{"formula": "MgZnIn4O8", "sg": "F-43m", "xc": "PBEsol", "C44 [GPa]": 71.51, "ν_VRH": 0.321}
{"formula": "Cs2LiInCl4", "sg": "P4mm", "case": "Te substituting for Cl (next to 1 Li), 1 in 16", "xc": "SCAN", "total magnetization of the cell [Bohr magnetons]": 1, "max. atomic spin moment ms [Bohr magnetons]": 0.468}
{"formula": "ordered Sn0.5Si0.5O2", "sg": "P-421m, tetragonal", "case": "(100) facet, 6.7 Å film", "xc": "rigid-ion Morse (force field)", "γ_surf [J m-2]": 1.6}
{"formula": "ordered Mg0.25Cd0.25Zn0.5O", "sg": "P3m1, trigonal", "xc": "PBE", "lowest Γ-point phonon frequency excluding acoustic modes (imaginary reported as negative) [cm⁻¹]": 48.30}
{"formula": "LiSbO2", "sg": "P4mm", "case": "sheet, 4 layers", "xc": "rev-vdW-DF2", "cleavage energy Ecl [J m-2]": 0.2}
{"formula": "ZrTiO4", "sg": "Pmn21", "xc": "PBEsol", "volume [Å³/atom]": 19}
{"formula": "LiAg", "sg": "P63/mmc, hexagonal", "case": "(10-10) facet, 12.7 Å film", "xc": "PBEsol", "work function [eV]": 3.4}
{"formula": "β-tin nitride", "case": "(0001) facet, 3.4 Å film", "experiment": "bulk Sn3N4 (γ, spinel, Fd-3m): band gap = 1.55 eV", "xc": "HSE06", "computed direct band gap [eV]": 2.438}
{"formula": "boron nitride", "sg": "P-6m2, hexagonal", "case": "O replacing N (O_{N}) (site 1 of 2), 1 in 18", "xc": "rev-vdW-DF2", "cell length a [angstrom]": 2.511, "c-axis length [angstrom]": 6.405, "doped-site bond distance d_avg, averaged over the 3 nearest neighbours [angstrom]": 1.498, "change in average atomic volume [%]": -1.076}
{"formula": "Mg7SeTe6", "sg": "R-3m, rhombohedral", "case": "neutral vacancy on the Te sublattice (V_{Te}) (site 2 of 3), 42-atom cell", "xc": "r2SCAN", "computed HOMO-LUMO gap [eV]": 0.000}
{"formula": "Ga3P2As", "sg": "P1, triclinic", "xc": "revPBE+D3", "computed width of the largest electronic gap close to EF [eV]": 1.164, "computed HOMO-LUMO gap [eV]": 1.164}
{"formula": "InCu3O2", "sg": "R-3m, rhombohedral", "xc": "PBE", "D(E) averaged from about 0.4 eV below to about 0.4 eV above EF [states/eV per atom]": 0.112}